crystal & system & method & remark & result \\
\hline
elementary step Al(CH$_3$)$_3$I* + * → Al(CH$_3$)$_2$I* + CH$_3$* on Mo(110) & - & harmonic transition-state theory on rev-vdW-DF2 & this method missed its lab check on barriers; an adsorbate has partly split; a pose with a barely broken bond is lower; a reactant or product has no intact minimum; further bonds break past the saddle & 200 °C forward rate constant, log10(k/s⁻¹) 8.7; 300 °C forward rate constant, log10(k/s⁻¹) 9.4; 400 °C forward rate constant, log10(k/s⁻¹) 9.8 \\
the reaction Ni(CH2CHCH2)(Cp)* → Ni(CH2CHCH)(Cp)* + H* on Ni/Si-terminated NiSi(111) & - & harmonic transition-state theory on optB88-vdW//rev-vdW-DF2 & the same calculation in rev-vdW-DF2 missed its lab check on barriers & 200 °C forward rate constant, log10(k/s⁻¹) -0.5; 300 °C forward rate constant, log10(k/s⁻¹) 1.9; 400 °C forward rate constant, log10(k/s⁻¹) 3.6; log10 of the site-normalized backward rate constant in s⁻¹ at unit coverages, 300 °C -12.2; log10 of the reaction probability per incident gas molecule at 300 °C -0.1 \\
reaction Ru(tmm)(CO)2* → Ru(tmm)(CO)* + CO* on Ru(0001) & tmm: trimethylenemethane & harmonic transition-state theory on r²SCAN+rVV10//rev-vdW-DF2 & the same calculation in rev-vdW-DF2 missed its lab check on barriers; the barrier may be too low, as DFT didn't follow the whole path & 200 °C forward rate constant, log10(k/s⁻¹) 8.8; 300 °C forward rate constant, log10(k/s⁻¹) 9.6; 400 °C forward rate constant, log10(k/s⁻¹) 10.2; log10 of the site-normalized backward rate constant in s⁻¹ at unit coverages, 300 °C 4.4 \\
CH$_3$N(CH$_3$)CH$_2$CN(CH$_3$)CH$_3$(ads) → CH$_3$N(CH$_3$)CCH$_2$(ads) + N(CH$_3$)$_2$(ads) on mixed-terminated (Al/Ni) NiAl(110) & - & harmonic transition-state theory on optB88-vdW//rev-vdW-DF2 & the same calculation in rev-vdW-DF2 missed its lab check on barriers & 200 °C forward rate constant, log10(k/s⁻¹) 9.2; 300 °C forward rate constant, log10(k/s⁻¹) 10.1; 400 °C forward rate constant, log10(k/s⁻¹) 10.8; log10 of the site-normalized backward rate constant in s⁻¹ at unit coverages, 300 °C 7.5 \\
the reaction SiF3CH3* → CH3* + SiF3* on Si-terminated tetragonal MoSi2(112) & - & harmonic transition-state theory on RPBE//rev-vdW-DF2 & the reactant is unbound in this method, so this means little & 200 °C forward rate constant, log10(k/s⁻¹) -7.4; 300 °C forward rate constant, log10(k/s⁻¹) -4.1; 400 °C forward rate constant, log10(k/s⁻¹) -1.7 \\
the reaction C2H6* → C2H5* + H* on Rh(211) & - & harmonic transition-state theory on optB88-vdW//rev-vdW-DF2 & the same calculation in rev-vdW-DF2 missed its lab check on barriers & 200 °C forward rate constant, log10(k/s⁻¹) 7.8; 300 °C forward rate constant, log10(k/s⁻¹) 8.5; 400 °C forward rate constant, log10(k/s⁻¹) 9.1; log10 of the site-normalized backward rate constant in s⁻¹ at unit coverages, 300 °C 6.4; log10 of the reaction probability per incident gas molecule at 300 °C -2.5 \\
reaction cyclo[CCHCHCHCH]* → CHCHCHCHC* on Ru/Si-terminated CsCl-type RuSi(110) & - & harmonic transition-state theory on rev-vdW-DF2 & this method missed its lab check on barriers & 200 °C forward rate constant, log10(k/s⁻¹) -0.3; 300 °C forward rate constant, log10(k/s⁻¹) 2.0; 400 °C forward rate constant, log10(k/s⁻¹) 3.7 \\
the reaction Co(C2H5)Cl* → CoCl* + C2H5* on Co(0001) & - & harmonic transition-state theory on RPBE//rev-vdW-DF2 & - & 200 °C forward rate constant, log10(k/s⁻¹) 7.0; 300 °C forward rate constant, log10(k/s⁻¹) 8.0; 400 °C forward rate constant, log10(k/s⁻¹) 8.7; log10 of the site-normalized backward rate constant in s⁻¹ at unit coverages, 300 °C 8.6 \\